## calcite-type ytterbium borate
r2SCAN and HSE06 results
strongest infrared line wavenumber: 1218 cm^-1
intensity of the strongest IR band: 2912 km/mol
total IR intensity: 4455 km/mol
wavenumber of the highest-lying longitudinal polar phonon: 1382 cm^-1

## strontium cobalt tungstate (Sr2CoWO6) (C2/m, No. 12)
r2SCAN+U results
remark: has imaginary modes
most negative phonon frequency: -50 cm^-1
maximum phonon frequency: 843 cm^-1

## La2CoAlO6 (R-3, No. 148)
r2SCAN+U results
mean polar LO phonon energy: 64 meV

## Cs2RbBiF6 (Fm-3m, No. 225), free carriers (electrons)
r2SCAN + spin-orbit coupling results
remark: The electrons are so heavy that they may hop rather than move in bands, which the calculation assumes
Seebeck coefficient at 300 K and a carrier concentration of 1e+18 cm⁻³: -784 uV/K
Seebeck coefficient at 300 K and a carrier concentration of 1e+19 cm⁻³: -585 uV/K
Seebeck coefficient at 300 K and a carrier concentration of 1e+20 cm⁻³: -386 uV/K
Seebeck coefficient at 300 K and a carrier concentration of 1e+21 cm⁻³: -178 uV/K

## Ca2MoO5 (C2), at 300 K
DFT (r2SCAN) results
phonon thermal conductivity in the a direction inside one 100 nm grain: 4.2 W m-1 K-1
lattice contribution to the thermal conductivity along b within one grain of size 100 nm: 2.8 W m-1 K-1
grain-interior phonon thermal conductivity parallel to c at 100 nm grain size: 4.4 W m-1 K-1

## Y3BiO6 (R-3, No. 148)
DFT (r2SCAN) results
strongest infrared line wavenumber: 247 cm^-1
intensity of the strongest IR band: 2730 km/mol
total IR intensity: 9498 km/mol
wavenumber of the highest-lying longitudinal polar phonon: 595 cm^-1

## CuZn2AlSe4 (I-42m, No. 121)
r2SCAN + spin-orbit coupling results
undoped conductivity σ along lattice vector a divided by scattering time τ at 900 K: 0.00092 ×10¹⁸ per Ω m s
ratio of c-axis electrical conductivity to relaxation time at 900 K without doping: 0.00095 ×10¹⁸ per Ω m s

## rhodium tribromide (RhBr3) (C2/m, No. 12), free carriers (electrons)
HSE06 + spin-orbit coupling results
Seebeck coefficient at 600 K and a carrier concentration of 1e+18 cm⁻³: -756 uV/K
Seebeck coefficient at 600 K and a carrier concentration of 1e+19 cm⁻³: -558 uV/K
Seebeck coefficient at 600 K and a carrier concentration of 1e+20 cm⁻³: -363 uV/K
Seebeck coefficient at 600 K and a carrier concentration of 1e+21 cm⁻³: -187 uV/K